DFT results

- InGaBi2S2 (Cm): r²SCAN+D3(BJ) density ρ 6.455 g/cc, mean nearest-neighbour distance 2.541 Å, average distance d_avg from In to the 4 nearest atoms 2.638 Å, average distance d_avg from Ga to the 4 nearest atoms 2.475 Å
- Zr2RuSi2 (Immm): r²SCAN density ρ 6.747 g/cc, mean nearest-neighbour distance 2.562 Å, unit cell dimension a 3.834 Å, cell length b 5.283 Å, unit-cell parameter c 8.255 Å, average distance from the Ru site to its 4 nearest neighbors 2.394 Å
- Au3In (No. 221): r²SCAN density ρ 15.93 g/cc, mean nearest-neighbour distance 2.963 Å, unit cell dimension a 4.190 Å, average distance from the Au site to its 12 nearest neighbors 2.963 Å
- MgZn5Se6 (No. 156): r²SCAN density ρ 4.895 g/cc, mean nearest-neighbour distance 2.463 Å, unit cell dimension a 4.030 Å, unit-cell parameter c 19.89 Å, average distance from the Se site to its 4 nearest neighbors 2.475 Å
- RuPt2AgAl2 (No. 115): r²SCAN density ρ 10.33 g/cc, mean nearest-neighbour distance 2.551 Å, unit cell dimension a 4.137 Å, unit-cell parameter c 6.134 Å, average distance from the Ag site to its 4 nearest neighbors 2.657 Å
- ZnSnSe (P3m1): r²SCAN density ρ 6.480 g/cc, mean nearest-neighbour distance 2.698 Å, unit cell dimension a 3.854 Å, unit-cell parameter c 5.240 Å, average distance from the Zn site to its 6 nearest neighbors 2.747 Å
- W3Ru (No. 71): r²SCAN density ρ 17.56 g/cc, mean nearest-neighbour distance 2.669 Å, unit cell dimension a 3.127 Å, cell length b 4.467 Å, unit-cell parameter c 8.835 Å, average distance from the W site to its 8 nearest neighbors 2.708 Å
- ZnP2 (No. 33): r²SCAN density ρ 3.585 g/cc, mean nearest-neighbour distance 2.234 Å, unit cell dimension a 9.229 Å, cell length b 5.108 Å, unit-cell parameter c 5.004 Å, average distance from the Zn site to its 4 nearest neighbors 2.375 Å; vs observed: ZnP2 (phase not stated): density 3.51 g/cm³